With r²SCAN, we obtain for Hf3CuN4 (space group Pm-3m, No. 221) a density of states within about 0.2 eV of the Fermi level of 0.279 states/eV per atom.
Calculations on PtMo4 (space group R-3m, No. 166) with LDA yield a density of states within about 0.2 eV of the Fermi level of 0.852 states/eV per atom.
Calculations on ScPSe (space group I4/mmm, No. 139) with SOGGA11 (remark: doubtful: the k-mesh, or the interpolation on it, may be too coarse) yield a density of states within about 0.2 eV of the Fermi level of 0.142 states/eV per atom.
With WC, we obtain for AlRuBa2O6 (space group Fm-3m, No. 225) (remark: not the ground state) a density of states within about 0.2 eV of the Fermi level of 0.229 states/eV per atom, a spin polarisation near the Fermi level of 47.23 % and a largest spin moment on one atom of 1.513 μB.
With r²SCAN, we obtain for Ag3LiY2Ba2 (space group I4mm, No. 107) a density of states within about 0.2 eV of the Fermi level of 0.882 states/eV per atom.
With r2SCAN+D3(BJ)+SOC, we obtain for AlB2-type HfB2 (space group P6/mmm, No. 191) a density of states within about 0.2 eV of the Fermi level of 0.090 states/eV per atom.
Calculations on Ba2Zn2SiPb (space group P-6m2, No. 187) with r²SCAN yield a density of states within about 0.2 eV of the Fermi level of 0.279 states/eV per atom.
With PBEsol, we obtain for MnGa (space group Cmcm) (+2.4% shear strain between [100] and [010]) a density of states within about 0.2 eV of the Fermi level of 0.545 states/eV per atom, a mean Fermi velocity of 3.676 10⁵ m/s, a spin polarisation near the Fermi level of -8.48 %, a largest spin moment on one atom of 2.528 μB, an energy relative to the unstrained cell of 0.002 meV/atom and a shear stress of -0.004 GPa.
With AM05, we obtain for FeB4 (space group Immm, No. 71) a density of states within about 0.2 eV of the Fermi level of 0.197 states/eV per atom.
Calculations on GaNbTiC (space group P63mc, No. 186) with SG4 yield a density of states within about 0.2 eV of the Fermi level of 0.293 states/eV per atom.
Calculations on V (space group Im-3m) (+1.5% uniaxial strain along [111]) with BLYP (remark: doubtful: the average over energy may be far from the value at the Fermi level itself, and can even change the other way) yield a density of states within about 0.2 eV of the Fermi level of 1.931 states/eV per atom.
Calculations on hexagonal InFeO3 (space group P63/mmc) (at 12 GPa) with LDA (remark: not the ground state) yield a density of states within about 0.2 eV of the Fermi level of 0.651 states/eV per atom, a spin polarisation near the Fermi level of -81.94 % and a largest spin moment on one atom of 2.340 μB.